Simulation summary

With MACE-MPA-0 (machine-learned potential), we obtain for CdTiTa (P4/nmm) a lowest optical-branch frequency at the BZ center (negative for an imaginary mode) of 71.22 cm⁻¹. Calculations on Cs2RbTlCl4 (I4/mmm) with r2SCAN meta-GGA yield a lowest optical-branch frequency at the BZ center (negative for an imaginary mode) of -51.02 cm⁻¹. Calculations on PbAgO2 (P4/mmm) with DFT-LDA yield a lowest optical-branch frequency at the BZ center (negative for an imaginary mode) of -109.6 cm⁻¹. Calculations on ZrPtSe3Te (P3m1) with rVV10 yield a lowest optical-branch frequency at the BZ center (negative for an imaginary mode) of 26.66 cm⁻¹. With DFT-LDA, we obtain for chalcopyrite ZnGeSb2 (I-42d) (+3% biaxial strain parallel to (001), zero out-of-plane strain) a lowest optical-branch frequency at the BZ center (negative for an imaginary mode) of 56.52 cm⁻¹. Calculations on SrPtAuIn (R3m) with SevenNet-l3i5 (machine-learned potential) yield a lowest optical-branch frequency at the BZ center (negative for an imaginary mode) of 61.49 cm⁻¹. With DFT (PBEsol), we obtain for L12 PdCu3 (Pm-3m) a lowest optical-branch frequency at the BZ center (negative for an imaginary mode) of 154.1 cm⁻¹. Calculations on HfFeIrIn (F-43m) ((110)-plane biaxial strain: +2.4%) with DFT (PBEsol) yield a lowest optical-branch frequency at the BZ center (negative for an imaginary mode) of 145.6 cm⁻¹. With PET-MAD-S 1.6 (machine-learned potential), we obtain for Nb4TiMo3 (P4/mmm) a lowest optical-branch frequency at the BZ center (negative for an imaginary mode) of 55.04 cm⁻¹. Calculations on ScRhNiLi (F-43m) with HSEsol yield a lowest optical-branch frequency at the BZ center (negative for an imaginary mode) of 160.7 cm⁻¹. Calculations on Cs3Rb5S4 (Pm) with r2SCAN meta-GGA yield a lowest optical-branch frequency at the BZ center (negative for an imaginary mode) of 27.35 cm⁻¹. With PET-OMAD-S (machine-learned potential), we obtain for Al6N4PAs (P3m1) a lowest optical-branch frequency at the BZ center (negative for an imaginary mode) of 49.07 cm⁻¹. With r2SCAN meta-GGA, we obtain for Ba4SSe3 (R-3m) a lowest optical-branch frequency at the BZ center (negative for an imaginary mode) of 49.17 cm⁻¹, a one-third of the trace of the high-frequency dielectric tensor of 4.667, a static refractive index n(0) averaged over directions of 2.160 and a n_e − n_o of -0.001. With r2SCAN+D3(BJ)-ATM, we obtain for RbIrS2 (R-3m) a lowest optical-branch frequency at the BZ center (negative for an imaginary mode) of 80.74 cm⁻¹, a one-third of the trace of the high-frequency dielectric tensor of 7.893 and a static refractive index n(0) averaged over directions of 2.809. With rVV10, we obtain for CuGaSe2 (P-4m2) a lowest optical-branch frequency at the BZ center (negative for an imaginary mode) of 62.85 cm⁻¹. Calculations on Zr2N2Se (P63/mmc) (at 4 GPa) with HISS yield a lowest optical-branch frequency at the BZ center (negative for an imaginary mode) of 78.90 cm⁻¹.